Au$_2$ZnSiS$_3$Te [Cm, #8], constrained to the Au$_2$CdSiS$_3$Te lattice
functional: DFT-r2SCAN
calculated minimum direct band gap: 0.796 eV

Co$_2$NiCu [P2$_1$/m, #11], +1.5% uniaxial deformation along [100]
functional: DFT-r2SCAN
volume per atom: 11.0 A^3/atom